Computed values

DFT-r2SCAN predicts that PaPSe (space group I4/mmm) has a selenium 4p band centre (filled states only, Fermi level at zero) of -3.96 eV. DFT-r2SCAN predicts that strontium palladium gold germanide (SrPdAu2Ge) (space group Imm2) has a ħω_p (intraband, unscreened) of 5.04 eV, a minimum unscreened ħω_p over polarizations of 4.56 eV, a lowest-energy plasmon of 11.21 eV, a Q_LSP (−ε′/ε″) at 633 nm of 0.25, a solar absorptance of an opaque sample of 39 % and a visible light transmission (VLT) through a 10 nm film of 34 %. DFT-r2SCAN predicts that sodium yttrium bismuth sulfide (Na3YBi2S6) (space group C2/m) has a heat of formation of -1.3 eV atom⁻¹. DFT-r2SCAN predicts that calcium lanthanum silicide (CaLa3Si8) (space group P-4m2) has a CIE 1976 lightness of 78, a color coordinate a* of 2, a CIELAB b* (+ yellow, − blue) of 6 and a chroma C* of 6.